First-principles data

Compound & System & Method & Remark & Result \\
\hline
As_Ga in the vicinity of the Al2O3/In0.5Ga0.5As(001) (As-terminated) interface & d = 5.4 Å from interface 2 into In0.5Ga0.5As, bottom As-terminated (001) face of In0.5Ga0.5As facing Al2O3, 4-fold As coordination & DFT (r2SCAN) & one site in one model; the same calculation in HSE06 missed its lab check & ε(+1/0) − E_VBM, In0.5Ga0.5As 0.09 eV \\
gallium zinc oxide (amorphous, 1 Ga per 1 Zn) & O atom (bonded to 1 Ga and 2 Zn at 1.80 to 1.96 Å) (the lower in coupling of 2 such), pristine, quenched model 7 & r²SCAN with semicore states & such values missed their lab check; a learned potential made the glass; the sign means little, as η is near 1 & ¹⁷O QCC (C_Q) 4.16 MHz \\
alpha-quartz silica & (H_i–S_O) defect complex, μ_tot(q = 0) = 1 μB, μ_tot(q = -1) = 0 μB, q = 0 in a metastable atomic configuration & DFT (r2SCAN) & one charge is never the lowest (negative U); such energies were too low in their lab check & vertical photoluminescence energy for electron capture at charge 0 2.12 eV; vertical defect-to-conduction-band transition energy, initial charge -1 4.74 eV; E_em^vert (h⁺ capture, initial q = -1) 1.87 eV; vertical optical ionization energy, hole to the valence band, initial charge state 0 4.49 eV \\
N2H4* → NH2NH* + H* on Rh(111) precovered with 3.0 PF3/nm² & A = 1.01 nm² & harmonic transition-state theory on optB88-vdW//rev-vdW-DF2 & the same calculation in rev-vdW-DF2 missed its lab check on clean surfaces' barriers; any barrier to entering the layer is left out & common logarithm of the reaction probability per surface collision from the gas phase at 300 °C, layer blocking not included 0.0 \\